{"formula": "Sc2Ba2O5", "sg": "C2/c, #15", "xc": "r2SCAN", "electrons per atom (filled shells, Ba 5p)": 5.9, "band centre from the valence band top (filled shells, Ba 5p) [eV]": -10.66, "electrons per atom (filled shells, Sc 3d)": 1.4, "band centre from the valence band top (filled shells, Sc 3d) [eV]": -1.94, "electrons per atom (filled shells, O 2p)": 5.1, "band centre from the valence band top (filled shells, O 2p) [eV]": -1.49}